First-principles data

When PtC2O4 in P21/c is calculated with r2SCAN+rVV10, the median optical transition energy is 6.771 eV.

We ran r²SCAN on CuLuBaTe3 in Cmcm and found that its median optical transition energy is 4.410 eV.

We ran PBEsol on In2Ba3O6 in I4/mmm (-2.4% (001) biaxial strain, out-of-plane dimension fixed) and found that its median optical transition energy is 7.680 eV, its strain energy is 17.53 meV per atom and its avg. in-plane stress (+ = tension) is -6.926 GPa.

We ran AK13 on double perovskite calcium magnesium tungstate and found that its median optical transition energy is 8.656 eV.